Simulation summary

orthorhombic Pb2Se3S [Fmm2, orthorhombic] by TPSS => mean atomic volume 26.2 A^3/atom
TaB2 [I41/amd] by vdW-DF3-opt2 => E_f -0.65 eV per atom; vs lab value: TaB2 (hexagonal, P6/mmm): formation enthalpy = -209.3 kJ/mol
trigonal HfTi2Te6 [P-31m, trigonal] by r2SCAN+D3(BJ) => mean atomic volume 28.3 A^3/atom
monoclinic Mg3VO4 [P2/c, monoclinic], under biaxial strain of -3.6% in the (100) plane, other dimensions fixed by PET-OMat-S (machine-learned potential) (remark: without LO-TO splitting) => highest phonon wavenumber at q = 0 (without LO–TO splitting) 610 cm-1
triclinic Rb2LuGaBrCl5 [P1, triclinic] by TM => CBM effective mass 0.73 m₀
Ni2Cl5F3 [Cm] by hybrid DFT (HSE06) (remark: not the ground state; doubtful) => calculated energy band gap 2.73 eV
AlSe2 [P-1] by HSE06+D3(BJ) => mean atomic volume 24.3 A^3/atom
monoclinic SrGa4O7 [C2/c, monoclinic] by MACE-MPA-0+D3(BJ) (machine-learned potential) => wavenumber of the lowest-lying optical phonon at the Brillouin zone centre (negative if imaginary) 67.83 cm-1
monoclinic Ga3AlSeTe3S2 [Cm, monoclinic] by HISS => calculated energy band gap 0.93 eV
SrPdBi2O6 [R3] by SevenNet-l3i5 (machine-learned potential) (remark: doubtful: the cell is unstable against strain in DFT) => elastic stiffness constant C44 32.39 GPa, Poisson's ratio ν_H in the Hill approximation 0.410, polycrystalline P-wave velocity 4.103 km s⁻¹, transverse sound velocity v_t of the polycrystalline aggregate 1.605 km s⁻¹, Debye temperature (elastic) 216.5 K
trigonal Y2Pt3NiAl2 [P3m1, trigonal] by DFT (r2SCAN) => electrical resistivity at 300 K 20.6 μΩ·cm
hexagonal ZrIrAl [P63/mmc, hexagonal] by DFT (PBEsol) (remark: without LO-TO splitting) => highest phonon wavenumber at q = 0 (without LO–TO splitting) 344 cm-1
InGa2Al2P5 [R3m] by DFT (r2SCAN) => mean atomic volume 21.4 A^3/atom
rhombohedral Ti2GaO [R3m, rhombohedral] by MACE-MPA-0 (machine-learned potential) => G_VRH 68.13 GPa, E_VRH 177.4 GPa, elastic stiffness constant C11 205.2 GPa, elastic stiffness constant C12 91.44 GPa, elastic stiffness constant C13 122.5 GPa, elastic stiffness constant C33 294.1 GPa
alpha-VIr [Cmmm] by SG4 => mean magnitude of the group velocity on the Fermi surface 2.733 10⁵ m/s
trigonal CsNaZn2P2 [P-3m1, trigonal] by DFT (PBEsol) => mean atomic volume 23.4 A^3/atom